Computed values

Crystal, Symmetry, Case, Functional, Remark, Result
the reaction Ni(iPr-dad)2* → Ni(CH3CH(CH3)NCHCHNC(CH3)CH3)(iPr-dad)* + H* on Al/Ni-terminated NiAl(110) precovered with 8.5 H per nm², -, "1.64 nm² cell, iPr-dad: 1,4-diisopropyl-1,4-diazabutadiene", rev-vdW-DF2, this method missed its lab check on clean surfaces' barriers; any barrier to entering the layer is left out, ETS relative to the gas-phase reactant -0.16 eV
"a-Si2N2O slab carrying 1.7 NH2, 3.4 OH and 3.4 NH per nm² of surface", -, "etch step (*N)(*O)2Si(NH2) + HF(g) + NH3(g) → (*O)2SiF(NH2) + *NH + NH3(g) (HF breaking the Si-N back bond, with NH3 as the proton's relay), at the Si that starts bonded to O at 1.63, O at 1.64, N at 1.71 and N at 1.72 Å, whose 1.72 Å bond breaks, 1.18 nm² cell", r²SCAN+rVV10, "this method missed its lab check on barriers; a higher saddle may lie on the way; a proton is already shared or passed in the adsorbed state; its edge-sharing tetrahedra may be unusually reactive; one patch of a glass that a learned potential made; one site of one small amorphous model; other bonds change too; the surface is metastable, as it has a lower form", activation barrier relative to the adsorbed reactants 1.29 eV
Si, Fd-3m, "W on Si's site at the 90° Shockley partial, Burgers vector 1/6⟨112⟩, line along ⟨110⟩, glide plane (111), core structure: glide set, with the double-period reconstruction, one defect per 15.4 Å of line", DFT-r2SCAN, this method missed its lab check, "Eb to the dislocation (Eb > 0 attractive), EF at midgap, q_core = -1, q_bulk = 0 0.85 eV; defect–dislocation binding energy for q = 0, positive for attraction 0.84 eV; defect–dislocation binding energy for q = -1, positive for attraction 1.25 eV"
GaAs, F-43m, "interstitial Ni at the Ga core of the 90° Shockley partial, Burgers vector 1/6⟨112⟩, line along ⟨110⟩, glide plane (111), core structure: glide set, with the double-period reconstruction, one defect per 16.0 Å of line", HSE06 on r²SCAN geometries, not checked against measurements, "thermodynamically stable defect charge state at the core, midgap Fermi level 1 e; stable q (bulk site, EF − EV = Eg/2) 0.00 e; bulk defect level (+1/0) above Ev 0.60 eV"
amorphous In-Ga-Zn oxide (In:Ga:Zn = 1:3:2), -, "O atom (bonded to 1 Ga and 3 Zn; 2.54 Å from the defect) at an O vacancy (charge 0; the missing O was bonded to 3 Ga; nearest metals Ga at 1.6 Å, Ga at 2.5 Å, Zn at 2.6 Å, Ga at 2.6 Å and Ga at 3.3 Å)", LAK on r²SCAN geometries, such values missed their lab check; a learned potential made the glass, ¹⁷O quadrupole coupling constant (C_Q) -3.76 MHz
cubic Al, Fm-3m, "Ge solute substituting for Al at the 60° dislocation with Burgers vector 1/2⟨110⟩, Burgers vector 1/2⟨110⟩, line along ⟨110⟩, glide plane (111), one defect per 8.5 Å of line", DFT-PBEsol, -, distance between Ge and its closest neighboring atom in the bulk 2.85 Å; Löwdin partial charge of Ge in bulk material -0.09 e
cubic SrTiO3, Pm-3m, "decohesion between adjacent (111) planes, cubic perovskite structure, a cut that shares one atomic plane's atoms between the two sides, with O outermost on one side and Sr and O on the other", DFT-r2SCAN, "in r2SCAN the structure is unstable, or nearly so, even before it's strained; this cut was chosen for its relaxed work, and a flat one may break fewer bonds; on a k-mesh that may miss the band edges", theoretical band-gap energy at an unrelaxed cleavage opening of 1.4 Å 0.48 eV; theoretical band-gap energy at an unrelaxed cleavage opening of 1.9 Å 0.20 eV; theoretical band-gap energy at an unrelaxed cleavage opening of 2.6 Å 0.11 eV; theoretical band-gap energy at an unrelaxed cleavage opening of 3.6 Å 0.12 eV
cubic Y2O3, Ia-3, "La migration by the interstitial mechanism, path: the lowest for long-range travel, charge +3", DFT-HSE06, not checked against measurements, "lowest principal value of the elastic dipole difference, saddle point minus orientation-averaged ground state (positive = expansive) 0.1 eV; second-largest eigenvalue of the migration dipole tensor P_sad − ⟨Pgs⟩, ground state averaged over its orientations, positive sign for dilation 7.6 eV; max. principal value of the migration dipole tensor, transition state minus orientational average of the ground state (> 0 for expansion) 12.0 eV"
α-quartz GeO2, -, "diffusion of O-site S via O vacancies, path: the lowest for long-range travel along one line, charge +2", DFT-r2SCAN, a rival form or path lies close; depends on the cell's size; not checked against measurements, "migration volume (positive if pressure raises the barrier) -8.7 Å³; biaxial strain sensitivity of the activation energy for migration, (001) plane, tension positive -28 meV/%; lowest (signed) strain coefficient of the migration energy among orientations, under uniaxial tension along [100] -103 meV/%; (∂Em/∂ε)_max over orientations, uniaxial stress along [100], tension positive 63 meV/%"
(10-10) surface of β-Si3N4 terminated by NH2 (4.5 nm⁻²) and NH (4.5 nm⁻²), -, "etch step (*N)SiF3 + H2O(g) → *NH + SiF3(OH)(g) (H2O breaking the last Si-N back bond; once the site has reacted with 2 HF; the site also has a dative bond to *NH2), 1.32 nm² cell", r²SCAN+rVV10, -, "Si-O distance at the transition state (a bond that the reaction forms) 1.82 Å; N-H distance at the transition state (a bond that the reaction forms) 1.52 Å; scissile O–H bond length in the transition structure 1.09 Å; Si-N distance at the TS (shorter of the two bonds cleaved) 1.88 Å; transition-state Si-N bond length, longer of the two bonds broken 2.53 Å; TS imag. freq. (lower limit) 506 cm^-1"
beta-Ga2O3, -, "substitutional Zn on the Ga site paired with a Li interstitial, in its lowest form at each charge", DFT-HSE06, the supercell may bias an open shell's anisotropy; a charge isn't stable at this strain; not checked against measurements, "strain-induced shift in formation energy under -2% in-plane biaxial strain on (001), q = +1, EF = E_VBM 508 meV"
rutile SnO2, P42/mnm, "substitutional Ga on the Sn site paired with substitutional Zn on the Sn site, charge -2, spin 1/2, about Cs symmetry", PBEsol on HSE06 geometries, -, N↑ − N↓ summed over all Ga atoms -0.01 electrons; N↑ − N↓ summed over all O atoms 1.03 electrons; N↑ − N↓ summed over all Sn atoms -0.02 electrons; N↑ − N↓ summed over all Zn atoms 0.00 electrons
near-interfacial O_i defect in an a-HfO2/a-InGaZnO4 stack, -, "1.1 Å into the amorphous InGaZnO4 from interface 1, bonded to 1 Hf + 1 O + 1 Zn at charge +2, bonded to 2 In + 1 Zn at charge -2", TASK, one site in one model; a metastable level in HSE06; the glass itself may hold the carrier; includes a wider rearrangement of the stack; the defect moves or rebonds away from this site; the same calculation in HSE06 missed its lab check, thermodynamic charge-state transition energy (+1/0) measured from the valence band top of amorphous InGaZnO4 0.05 eV
elementary step MoO2Br2* → MoO2Br* + Br* on Br-covered Mo(321) with 6.3 preadsorbed Br atoms per nm², -, 1.11 nm² cell, harmonic transition-state theory on optB88-vdW//rev-vdW-DF2, "the same calculation in rev-vdW-DF2 missed its lab check on clean surfaces' barriers; the saddle has no imaginary mode on a rigid slab; the layer rearranges into a higher form than its reference, and a lower one may exist; may be too fast, as any rise to the separated fragments isn't counted", "log10 γ (reaction probability per gas-phase collision with the surface, no blocking by the layer, 300 °C) 0.0"
amorphous InZnO_x (In/Zn = 2/1), -, "O atom (neighbours In at 2.12 Å (which has 5 O), In at 2.16 Å (6 O), In at 2.18 Å (5 O), In at 2.24 Å (5 O)), defect-free, quenched sample 2, 1 eV broadening, energy scale calibrated to ZnO's measured peak", r²SCAN with a full core hole, such values missed their lab check; a learned potential made the glass, "O K-edge onset energy (σ = 0.25 Mb) 531.81 eV; normalized first moment of the O K-edge XAS spectrum over 528–548 eV 538.35 eV; energy of the 1st of 3 peaks in the oxygen K-edge X-ray absorption spectrum 533.4 eV; energy of the 2nd of 3 peaks in the O K-edge XANES 539.1 eV; E_peak (O K-edge absorption, peak 3 of 3) 541.7 eV"
gas-phase oxidative addition Ru(tmm)(CO)2 + H2S → RuH(tmm)(SH)(CO)2, -, tmm: trimethylenemethane, r²SCAN-D4//ωB97X-D3(BJ), the same calculation in ωB97M-V missed its lab check on activation energies, "Δ‡H at 298 K (triplet PES, referenced to separated reactants) 87.9 kJ mol⁻¹"
SiH3CH3* → SiH2CH3* + H* step on Si-terminated CoSi2(111) at a CH3 precoverage of 5.4 nm⁻², -, 1.12 nm² cell, rev-vdW-DF2, this method missed its lab check on clean surfaces' barriers; the surface itself rearranges; DFT didn't follow the whole path, "intrinsic activation energy of the surface step, from the adsorbed reactant 0.51 eV; reverse activation energy relative to the separately adsorbed products 1.44 eV; ETS relative to the gas-phase reactant 0.17 eV"
baddeleyite (ZrO2), -, "substitutional Ge on the Zr site paired with substitutional Ti on the Zr site, in its lowest form at each charge", DFT-r2SCAN, not checked against measurements, "lowest principal value of the defect elastic dipole, q = -2, Fermi energy at the valence-band maximum (expansion positive) -1.7 eV; intermediate principal value of the force dipole tensor (elastic dipole, positive for dilation of the crystal) in the -2 charge state, EF at the valence band top 4.3 eV; largest elastic dipole eigenvalue at charge -2, Fermi energy at the valence-band maximum (positive if the lattice expands) 10.9 eV"
hexagonal La2O3, P-3m1, "Ni on La's site, net spin 2 μB at charge -1 and 1 μB at charge -2, in a metastable form at charge -1", r²SCAN + one-dimensional multiphonon theory with HSE06 coupling, "it has rearranged away from the named sites; such values missed their lab check badly, and real capture can be far faster", "direct multiphonon electron capture cross-section at 300 K, charge state -1 4.4e-18 cm²"
HfC, Fm-3m, interstitial Na, optB86b-vdW on r²SCAN geometries, not checked against measurements, "dissolution energy of Na, referenced to bulk Na 8.78 eV"
GaSb(110) clean surface, -, "reaction PH3(g) → PH2* + H* (dissociative adsorption; PH2 goes to the Ga atom and H to the Sb atom) at two bonded surface atoms (bare Ga and bare Sb), 1.58 nm² cell", rev-vdW-DF2//r²SCAN+rVV10, not checked against measurements, "adsorption energy before reaction (negative if bound) -0.63 eV; energy of reaction, from isolated reactants to product 0.05 eV; reaction energy at the most stable site found, from separated reactants to product -0.29 eV"
the reaction Cu(hfac)(cod)* + O* → Cu(cod)* + CF3C(O)2CHC(CF3)O* on Cu(111), -, "cod: 1,5-cyclooctadiene, hfac: hexafluoroacetylacetonate", r²SCAN+rVV10//rev-vdW-DF2, "the same calculation in rev-vdW-DF2 missed its lab check; the saddle is only one stage's, and another may be higher; a lower minimum lies just before the saddle; DFT didn't follow the whole path; the top lies below the separated reactants or products", activation barrier from reactants adsorbed at infinite separation -0.27 eV
gas-phase ligand exchange Cu(iPr-amd) + BCl3 → CuCl + BCl2N(C(CH3)(NCH(CH3)2))(CH(CH3)2), -, "iPr-amd: N,N'-diisopropylacetamidinate", PBE0-D3(BJ)//ωB97X-D3(BJ), not checked against measurements, heat of reaction ΔH at 298 K -132.7 kJ mol⁻¹
wurtzite GaN, -, "substitutional Re on the Ga site, charge +3, spin 1/2, about Cs symmetry, nucleus: Ga with 4 N at 1.91 to 2.09 Å, 3.29 Å from the atom with the most spin", PBEsol on HSE06 geometries, -, ⁶⁹Ga quadrupolar coupling constant CQ 47.1 MHz; local spin population from Voronoi analysis 0.003 electrons